DFT results

- Pt5P2 (001) surface (C2/c), 11.0 Å slab: HSE N(E) within ~0.2 eV of EF 0.348 states/eV per atom